Calculated properties

Within DFT (r2SCAN), a fluorine substitutional on oxygen in HfZrO₄ (HZO) (space group Pc) (polar orthorhombic phase, Hf and Zr in alternate (001) planes, charge 0, at a 3-fold site of O, C1 symmetry, atom: the defect's F, with 2 Zr, 1 Hf and 3 O as neighbours) is found to have an on-site force constant (stiffest axis, with all other atoms held) of 12.2 eV/Å², an on-site force constant (middle axis, with all other atoms held) of 7.28 eV/Å² and an on-site force constant (softest axis, with all other atoms held) of 3.58 eV/Å².